Calculated properties

Within transition-state theory on rev-vdW-DF2//r2SCAN+rVV10, the reaction O-AlMe(OiPr)* + H2O2 → O-Al(OMe)(OiPr)* + H2O (oxidant's insertion; following O-H* + AlMe2(OiPr) → O-AlMe(OiPr)* + CH4; the grafted Al is bonded to one O and one OH of the surface) on (101)-oriented alpha-cristobalite SiO2 with a silanol number of 4.9 OH/nm2 (all single silanols) (1.63 nm² surface cell) (remark: not checked against measurements) is found to have a log10(k/s⁻¹) from the adsorbed state at 300 °C of 4.2 and a log10(k/s⁻¹) from the adsorbed state at 400 °C of 5.8.

The etch step (*Si)SiCl3 + Br(g) → *Si• + SiBrCl3(g) (Br• breaking the last Si-Si back bond; once the site has reacted with 2 Cl2) on Si(100)-(2×1) slab fully Cl-capped at the dimers, one Cl per dimer atom (surface unit cell of 1.18 nm²) was studied in transition-state theory on HSE06-D3(BJ)//r2SCAN+rVV10 with a CCSD(T) cluster correction (remark: this method missed its lab check on barriers; a lower path may exist; includes the strain of a crowded layer; semilocal DFT tends to lower or remove radicals' barriers), where its log10(k/s⁻¹) from the adsorbed state at 25 °C equals -1.5 and its log10(k/s⁻¹) from the adsorbed state at 250 °C equals 4.6.

Within transition-state theory on RPBE//r2SCAN+rVV10, the etch step (*N)2SiF2 + HF(g) + MeOH(g) → (*N)SiF3 + *NH + CH3OH(g) (HF breaking the Si-N back bond, with MeOH as the proton's relay; once the site has reacted with 1 HF; the site also has a dative bond to *NH2) on β-Si3N4(0001) with surface group densities of 6.0 nm⁻² for NH2 and 6.0 nm⁻² for NH (1.50 nm² supercell) (remark: r2SCAN+rVV10 missed its lab check on barriers; a higher saddle may lie on the way; a lower path may exist) is found to have a log10(k/s⁻¹) for barrier crossing from the adsorbed state at 25 °C of -16.9, a log10(k/s⁻¹) for barrier crossing from the adsorbed state at 250 °C of -4.0 and a log10(k/s⁻¹) for barrier crossing from the adsorbed state at 600 °C of 2.9.

Within transition-state theory on HSE06-D3(BJ)//r2SCAN+rVV10 with a ωB97M-V cluster correction, the reaction F* + H* → HF(g) (recombinative desorption) at neighbouring atoms of two dimers in one row (Ge-F and Ge-H) on otherwise H-passivated Ge(001)-2×1 surface (surface cell area 2.56 nm²) (remark: r2SCAN+rVV10 missed its lab check on barriers; the products lie above the transition state) is found to have a log10(k/s⁻¹) at 300 °C of -4.6, a log10(k/s⁻¹) at 400 °C of -2.0 and a log10(k/s⁻¹) at 500 °C of 0.0.